{"compound": "reaction Ir(MeCp)(cod)* → Ir(cyclo[CCH2CH2CHCHCH2CH2CH])(MeCp)* + H* on Ir(100)", "system": "cod: 1,5-cyclooctadiene", "method": "harmonic transition-state theory on rev-vdW-DF2", "remark": "this method missed its lab check on barriers; an adsorbate's ring lies on the surface, and has nearly left its metal", "log10 of the site-normalized backward rate constant in s⁻¹ at unit coverages, 300 °C": -20.7}
{"compound": "Ti5Si3", "space_group": "P63/mcm", "system": "Mg migration by the vacancy mechanism, on Ti's site, paired with a vacancy of Ti", "method": "r2SCAN", "remark": "not checked against measurements; a structure wasn't relaxed in its final electronic state; activation energies built on it missed their lab check", "Em along [001] [eV]": 2.93, "upper bound on the barrier to 3D long-range migration, Em [eV]": 3.38, "highest saddle-point energy for solute jumps, relative to the most stable solute–vacancy pair [eV]": 1.61}